initially bare TiN(100), with N replaced by O at 5.6 per nm², recoil ejection of TiO2 from the surface, single trajectory, E_recoil = 17.42 eV, TiO₂ with its bridging ligands kicked collectively along the outward normal, 3 Ti–N + 8 O–Ti bonds to the surface, Ti depth 0.27 Å below the top atom, cell area 0.71 nm², 0 K
functional: r2SCAN molecular dynamics
TiO₂ center-of-mass kinetic energy along the surface normal at 8.35 fs: 15.69 eV
TiO₂ center-of-mass kinetic energy along the surface normal at 17.23 fs: 13.24 eV
TiO₂ center-of-mass kinetic energy along the surface normal at 26.5 fs: 10.26 eV
TiO₂ center-of-mass kinetic energy along the surface normal at 36.37 fs: 7.54 eV
TiO₂ center-of-mass kinetic energy along the surface normal at 50.58 fs: 5.55 eV
TiO₂ center-of-mass kinetic energy along the surface normal at 63.08 fs: 4.68 eV